Simulation summary

crystal & space group & system & method & remark & result & lab value \\
\hline
Sc4CuSeS2 & P2/m & - & DFT (r2SCAN) & - & calculated density 4.293 g cm⁻³; mean nearest-neighbour (NN) spacing 2.623 Å; unit-cell parameter a 6.500 Å; lattice parameter b 3.680 Å; lattice constant c 6.585 Å; angle between the a and c axes of the conventional cell 108.4 degrees & - \\
Ba4TeSI2 & Cmmm & - & DFT (r2SCAN) & - & calculated density 5.010 g cm⁻³; mean nearest-neighbour (NN) spacing 3.340 Å & - \\
hexagonal Nb$_{6}$FeSn$_{2}$ & P$\bar{6}$2m & - & DFT (r2SCAN) & - & calculated density 8.630 g cm⁻³; mean nearest-neighbour (NN) spacing 2.693 Å; unit-cell parameter a 7.447 Å; lattice constant c 3.408 Å; mean distance between the tin site and the 9 closest atoms 2.869 Å & - \\
trigonal HgCd$_{5}$S$_{2}$Te$_{4}$ & P3m1 & - & DFT-PBEsol & - & calculated density 5.965 g cm⁻³; mean nearest-neighbour (NN) spacing 2.671 Å; unit-cell parameter a 4.435 Å; lattice constant c 21.85 Å; mean radius of the first coordination shell around the mercury site 2.545 Å & - \\
cubic K$_{2}$SnCl$_{6}$ & Fm$\bar{3}$m & ε_[110] = -1.5%, uniaxial & DFT-PBEsol & - & calculated density 2.807 g cm⁻³; mean nearest-neighbour (NN) spacing 2.663 Å; min. Sn–1NN distance 2.434 Å; largest Sn–ligand distance in the first coordination shell 2.441 Å; avg. transverse strain ε$_{T}$ 0.406 % & unstrained K2SnCl6 (cubic, Fm-3m): density = 2.71 g/cm³ \\
Ba3Si2Ge2 & Immm & - & DFT-PBEsol & - & calculated density 5.168 g cm⁻³; mean nearest-neighbour (NN) spacing 2.847 Å; unit-cell parameter a 4.134 Å; lattice parameter b 4.985 Å; lattice constant c 19.13 Å; mean distance between the silicon site and the 3 closest atoms 2.447 Å & - \\
Mn8Ru3Pd & P4/mmm & - & DFT-PBEsol & doubtful & calculated density 9.459 g cm⁻³; mean nearest-neighbour (NN) spacing 2.465 Å; unit-cell parameter a 2.925 Å; lattice constant c 17.43 Å; mean distance between the manganese site and the 14 closest atoms 2.690 Å & - \\
orthorhombic PbH$_{3}$F & Pnma & - & HSE06+D3 & - & calculated density 4.638 g cm⁻³; mean nearest-neighbour (NN) spacing 1.841 Å; unit-cell parameter a 8.437 Å; lattice parameter b 8.134 Å; lattice constant c 4.783 Å; mean distance between the lead site and the 3 closest atoms 1.729 Å & - \\